Simulation summary

When a Zn atom (bonded to 4 O at 1.92 to 2.07 Å) (the lower in coupling of 2 such) in amorphous ternary oxide containing indium and zinc in a mole ratio of 1 to 5 (defect-free, quenched sample 6) is calculated with r2SCAN with semicore states (remark: such values missed their lab check; a learned potential made the glass), the quadrupole coupling C_Q of ⁶⁷Zn is 17.5 MHz.
When a Zn atom (bonded to 4 O; 3.80 Å from the defect) at interstitial H (charge -1; as H on metal; nearest metals Zn at 1.6 Å, In at 1.9 Å, Ga at 3.4 Å, Zn at 3.5 Å and Zn at 3.5 Å) in amorphous phase of In-Ga-Zn-O with 2:1:2 cation stoichiometry is calculated with DFT (r2SCAN) (remark: such values missed their lab check; a learned potential made the glass; usually not the lowest form at this charge), the quadrupole coupling C_Q of ⁶⁷Zn is 18.3 MHz and the field-gradient asymmetry η is 0.51.
We ran r2SCAN with semicore states on a Zn atom (bonded to 4 O at 1.90 to 2.06 Å) in amorphous ternary oxide containing gallium and zinc in a mole ratio of 1 to 2 (defect-free, quenched sample 5) (remark: such values missed their lab check; a learned potential made the glass) and found that its quadrupole coupling C_Q of ⁶⁷Zn is 17.1 MHz.
When a Zn atom (bonded to 5 O at 2.01 to 2.19 Å) in amorphous phase of In-Ga-Zn-O with 1:3:6 cation stoichiometry (defect-free, quenched sample 5) is calculated with LAK on r2SCAN geometries (remark: such values missed their lab check; a learned potential made the glass), the quadrupole coupling C_Q of ⁶⁷Zn is 13.2 MHz.
We ran DFT (r2SCAN) on a Zn atom (bonded to 3 O; to 4 O without the defect; 3.63 Å from the defect) at interstitial H (charge -1; as a hydroxyl; nearest metals Ga at 2.6 Å, Ga at 2.7 Å, In at 2.7 Å, In at 2.8 Å and In at 3.2 Å) in amorphous phase of In-Ga-Zn-O with 3:1:1 cation stoichiometry (remark: such values missed their lab check; a learned potential made the glass; metals trap two of the electrons, and in HSE06 such forms are almost never as stable as charge +1) and found that its quadrupole coupling C_Q of ⁶⁷Zn is 31.2 MHz and its field-gradient asymmetry η is 0.36.
We ran DFT (r2SCAN) on a Zn atom (bonded to 4 O; 2.45 Å from the defect) at interstitial H (charge +1; as a hydroxyl; nearest metals Zn at 2.4 Å, In at 2.7 Å, In at 2.7 Å, Zn at 2.9 Å and Zn at 3.0 Å) in amorphous phase of In-Ga-Zn-O with 2:1:3 cation stoichiometry (remark: such values missed their lab check; a learned potential made the glass) and found that its quadrupole coupling C_Q of ⁶⁷Zn is -22.8 MHz and its field-gradient asymmetry η is 0.22.
We ran r2SCAN with semicore states on a Zn atom (bonded to 4 O at 1.96 to 2.04 Å) (the higher in coupling of 2 such) in amorphous In-Zn oxide (In:Zn = 1:3) (defect-free, quenched sample 6) (remark: such values missed their lab check; a learned potential made the glass) and found that its quadrupole coupling C_Q of ⁶⁷Zn is 11.3 MHz.
We ran HSE06 on r2SCAN geometries on a Zn atom (bonded to 4 O; to 5 O without the defect; 2.50 Å from the defect) at an O vacancy with one H 2.5 Å away (charge -1; as H on metal; the missing O was bonded to 2 In and 1 Ga; the metals nearest to the vacant site are In at 1.4 Å, Ga at 1.6 Å, In at 2.2 Å, In at 3.2 Å and In at 3.5 Å) in amorphous phase of In-Ga-Zn-O with 10:1:1 cation stoichiometry (remark: such values missed their lab check; a learned potential made the glass; metals trap two of the electrons, and in HSE06 such forms are almost never as stable as charge +1) and found that its quadrupole coupling C_Q of ⁶⁷Zn is 34.2 MHz.